Calculated properties

Compound & Space group & Theory & Remark & Result \\
\hline
LuInS$_{2}$ & P6$_{3}$/mmc & PBEsol & - & min. optical phonon freq. at Γ (imag. as negative) 35.23 cm⁻¹; mean clamped-ion dielectric constant 9.416; direction-averaged n(0) 3.068 \\
SrOF & C2/m & PBEsol & doubtful & reciprocal of the direction-averaged inverse hole effective mass 6.712 m_0 \\